Simulation summary

crystal	functional	remark	electron barrier [eV]	hole barrier [eV]
Fe$_{2}$B(001)/TeO$_{3}$(01-12) Schottky contact	r²SCAN+rVV10 with HSE06 band edges	this method failed a lab check: a barrier's change between two metals on one substrate	-0.18	3.33
C49-TiSi2 on In2AsP(001)	r²SCAN with HSE06 band edges	this method failed a lab check: a barrier's change between two contacts on one III–V crystal; this method failed a lab check: a barrier's change between two nitrides or other such compounds on Si or Ge	-0.02	0.78
W$_{5}$Si$_{3}$(110)/SnSe$_{2}$(0001) Schottky contact	r²SCAN+rVV10 with HSE06 band edges	this method failed a lab check: a barrier's change between two metals on one substrate	0.41	0.86
Ti$_{2}$AlN(0001)/NiSi$_{3}$P$_{4}$(102) Schottky contact	r²SCAN+rVV10 with HSE06 band edges	this method failed a lab check: a barrier's change between two metals on one substrate	0.38	0.53